We ran r2SCAN+rVV10 on Ta2NbTe6 [C2/m] and found that its density of states within about 0.4 eV of the Fermi energy is 0.354 states/eV per atom.
We ran LAK on α-LaC2 and found that its density of states within about 0.4 eV of the Fermi energy is 0.319 states/eV per atom.
We ran LDA on an AgCd(110) slab [Pm-3m] (d_slab = 11.7 Å) (remark: doubtful: it includes the strain energy of another functional's geometry) and found that its surface formation energy is 1.07 J/m^2.
We ran r2SCAN on a neutral N vacancy (next to 3 Ti and 3 Zr) in Zr2Ti2CN3 [R3m] (32-atom cell, from the pure elements) and found that its energy of formation is 3.21 eV.
When NaLi5Cl4Br2 [C2/m] is calculated with r2SCAN+D3(BJ) (remark: doubtful: it includes the strain energy of another functional's geometry), the ΔHf is -2.06 eV atom⁻¹.
When an isolated sheet of ordered W0.5Mo0.5Se2 [Pmmn] (1 ML) is calculated with PET-OMAD-S+D3(BJ) (machine-learned potential), the cleaving energy is 0.90 J/m^2.
When the (11-20) surface of AlBN2 [R3m] (11.4 Å film) is calculated with PBEsol, the average nearest-neighbor distance is 1.558 Å, the film thickness measured between the outermost atomic centers is 11.00 Å and the closest atom–atom distance is 1.446 Å.
We ran PBEsol on an ordered InP0.8As0.2(100) slab [Imm2] (d_slab = 4.2 Å) and found that its ionisation energy is 5.28 eV.
When a Ge-for-Si substitution in Ta2Si [Ibam] (1-in-8 doping, with -1% equibiaxial strain parallel to (100)) is calculated with LDA, the density of states within about 0.4 eV of the Fermi energy is 0.586 states/eV per atom.
We ran PBEsol on a (111) film of NiCu2 (about 13 Å thick) and found that its E_vac − EF is 5.14 eV.
We ran PBE+D3(BJ) on a wurtzite CdTe(11-20) slab [P63mc] (d_slab = 9.3 Å) (remark: doubtful: it includes the strain energy of another functional's geometry) and found that its surface formation energy is 0.32 J/m^2.
We ran LDA on a Sb-for-Te substitution in ordered MoS1.5Te0.5 [P-6m2] (1 of 6 replaced) (remark: doubtful: it includes the strain energy of another functional's geometry) and found that its energy of substitution is 0.54 eV.
We ran PBEsol on a Sb-for-Ge substitution in GeSi5 [P-3m1] (1 of 6 replaced) (remark: doubtful: it includes the strain energy of another functional's geometry) and found that its energy of substitution is 1.02 eV.
When a Sn-for-Hf substitution (site 2 of 2) in Hf2ZrTaSe8 [P2/m] (1 of 4 replaced) is calculated with rev-vdW-DF2 (remark: doubtful: it includes the strain energy of another functional's geometry), the energy of substitution is 3.95 eV.
When a zinc-blende GaAs(110) slab (d_slab = 10.2 Å) is calculated with PBE, the ionisation energy is 4.94 eV. As measured, the (110) surface of GaAs (F-43m) has an ionisation energy of 5.56 eV (single crystal, (110) face, cleaved surface, photoelectric yield).
We ran SevenNet-0 (machine-learned potential) on ordered Li3Sb0.5As0.5 [R-3m] and found that its average volume per atom is 15.8 Å³ per atom.